{"compound": "Gd2Pd6In", "space_group": "P-3m1", "method": "HSE06", "wavenumber of the lowest-lying optical phonon at the Brillouin zone centre (negative if imaginary) [cm⁻¹]": 61.37}